First-principles data

crystal; space group; functional; energy relative to the composition-weighted average of SiGe and SiSn in their Pm forms [meV atom⁻¹]
ordered Si0.5Sn0.25Ge0.25; Pm; PET-OMAD-S (machine-learned potential); -2.462